Calculations on tantalum pentachloride (TaCl5) (C2/m, #12) with RPBE//rev-vdW-DF2 (remark: not checked against measurements; has imaginary modes) yield a harmonic ΔG of formation from Ta(s) + Cl2(g) at 200 °C and 1 bar Cl2 of -0.967 eV/atom, a harmonic ΔG of formation from Ta(s) + Cl2(g) at 300 °C and 1 bar Cl2 of -0.904 eV/atom and a harmonic ΔG of formation from Ta(s) + Cl2(g) at 400 °C and 1 bar Cl2 of -0.842 eV/atom.

With rev-vdW-DF2//r2SCAN+rVV10, we obtain for the reaction WF6 → WF5* + F* (opening one of the surface's Si-O bonds) on a-SiO2 (4.1 OH/nm²) (1.45 nm² of surface per supercell) (remark: r2SCAN+rVV10 missed its lab check on barriers; one patch of a glass that a learned potential made; the slab has a lower form) a barrier height measured from the adsorbed state of 0.98 eV and an apparent barrier (transition state vs. separated reactants) of 0.54 eV.

With optB88-vdW//r2SCAN+rVV10, we obtain for the reaction SiMe3(NMe2) → SiMe3* + NMe2* (SiMe3(NMe2) = (dimethylamino)trimethylsilane) on a-TiO2 (4.1 OH/nm²) (1.46 nm² of surface per supercell) (remark: r2SCAN+rVV10 missed its lab check on barriers; one patch of a glass that a learned potential made) a barrier height measured from the adsorbed state of 0.94 eV and an apparent barrier (transition state vs. separated reactants) of -0.33 eV.

Calculations on CsAuCl3 (Pm-3m) (r2SCAN structure) with r²SCAN (remark: without dispersion, so weakly bound layers or chains may lie too far apart) yield a mean Fermi velocity vF of 8.91 ×10⁵ m/s.